Simulation summary

molybdenum pentafluoride (space group C2/m, monoclinic)
functional: rev-vdW-DF2
remark: has imaginary modes; open d shells are described poorly without a U
phonon cutoff frequency ν_max, excluding LO–TO splitting: 757 cm⁻¹
ZPE: 0.055 eV/atom
vibrational entropy S_vib(298 K), per mol f.u.: 165.4 J/(mol K)